As measured, Cu2CdSnSe4 (tetragonal, I-42m) has a density of 5.78 g/cm³ (calculated from X-ray cell). At the rev-vdW-DF2 level, Cu₂CdSnSe₄ (copper cadmium tin selenide) (C2) shows a theoretical density of 6.758 g/cm^3, a mean nearest-neighbour (NN) spacing of 2.593 Å, a lattice parameter a of 7.837 Å, a lattice parameter b of 7.837 Å, a c of 6.666 Å and a lattice angle β of the conventional cell of 126.0 °. At the r2SCAN level, Al₅As₂N₂P (R3m) shows a theoretical density of 3.365 g/cm^3, a mean nearest-neighbour (NN) spacing of 2.129 Å, a lattice parameter a of 3.614 Å, a c of 44.98 Å and an average distance from the Al site to its first coordination shell of 2.213 Å. At the r²SCAN+D3(BJ) level, NbSe₂Te₄Zr₂ (P3m1) shows a theoretical density of 6.335 g/cm^3, a mean nearest-neighbour (NN) spacing of 2.796 Å, a lattice parameter a of 3.801 Å and an average nearest-neighbor distance at the 6-coordinate Zr site of 2.786 Å. According to PBEsol, Cd₃MgS₂Te₂ (Pmm2) has a theoretical density of 4.920 g/cm^3, a mean nearest-neighbour (NN) spacing of 2.620 Å, a lattice parameter a of 4.373 Å, a lattice parameter b of 4.376 Å, a c of 12.01 Å and an average nearest-neighbor distance at the 4-coordinate Mg site of 2.622 Å.